Computed values

compound & space group & case & method & remark & result \\
\hline
amorphous 3:2:1 indium-gallium-zinc oxide & - & Ga atom (bonded to 4 O; to 5 O without the defect; 3.50 Å from the defect) at an O vacancy holding two H (charge 0; as two H on metals; the missing O was bonded to 2 In and 2 Ga; nearest metals Ga at 1.6 Å, Ga at 1.9 Å, In at 2.9 Å, In at 3.4 Å and In at 3.5 Å) & LAK on r²SCAN geometries & such values missed their lab check; a learned potential made the glass; includes a lasting rearrangement of the glass & C_Q(⁷¹Ga) 24.5 MHz \\
hydrogen-passivated Ge(100)-2×1 surface with one hydrogen atom on each dimer atom & - & etch step (*Ge)GeCl3 → *GeCl + GeCl2(g) (GeCl2 leaving; once the site has reacted with 2 HCl), 1.28 nm² surface cell & r²SCAN+rVV10 & - & ΔZPE for the barrier (transition state minus initial state) -0.04 eV \\
Ni & - & nickel-vacancy-assisted migration of nickel-site gold, path: the lowest for long-range travel & RPBE & - & migration barrier 1.09 eV \\
single chromium adatom on the silicon (100)-(2×1) surface with one chlorine atom bonded to every dimer atom & - & - & transition-state theory on PBEsol with r²SCAN+rVV10's prefactor & the same calculation in r2SCAN+rVV10 missed its lab check on barriers; the adatom is metastable, as it's lower once it enters or rearranges the surface; only a scale, as the barrier is under 3 kT & surface-diffusion hop rate per path, lowest-barrier direction, 250 °C 5.2e+10 s⁻¹; surface-diffusion hop rate per path, lowest-barrier direction, 400 °C 9.7e+10 s⁻¹ \\
layered hexagonal (held flat) AlN with Zn on 8.33% of the cation sites and Ti on 8.33% of the cation sites & - & clamped to the wurtzite phase's (0001) plane at -2% biaxial strain, one quasi-random Al40Zn4Ti4N48 cell & r²SCAN+rVV10 & the same calculation in HSE06 missed its lab check & calculated band-gap energy (counting any defect levels) 1.51 eV \\
MgO & Fm-3m & Na on Mg's site, charge 0, spin 1/2, about Cs symmetry, nucleus: O with 6 Mg at 2.09 to 2.14 Å, 2.88 Å from the atom with the most spin & HSE06 & HSE06, which gave the structure, may spread the hole too far; its structure isn't quite that of the measured centre & integrated p spin density inside the atomic PAW sphere 0.054 electrons \\
bare Ta(110) & - & ordered monolayer of the phosphonic acid C11H26NO3P (R-PO(OH)2 → RPO3H* + ½ H2, R = 11-aminoundecyl), 4.35 molecules per nm², 1 per cell & BEEF-vdW on rev-vdW-DF2 geometries & this kind of calculation missed its lab check; such changes were mostly too negative & work function shift relative to the uncoated surface -1.95 eV \\
cadmium telluride (CdTe) & - & defect pair of sodium at the cadmium position and a missing tellurium atom, charge -1, atom: Cd with 1 Cd at 2.87 Å, 3 Te at 2.95 to 3.15 Å and 1 Na at 3.53 Å, 2.1 Å from the defect & r²SCAN ΔSCF & such values missed their lab check, which had only other elements & E$_{B}$(Cd 3d) − E$_{B}$(Cd 3d, perfect crystal) -0.38 eV; initial-state component of the cadmium 3d XPS chemical shift, referenced to the defect-free host -0.31 eV; final-state term of the Cd 3d CLS (referenced to the defect-free bulk) -0.07 eV \\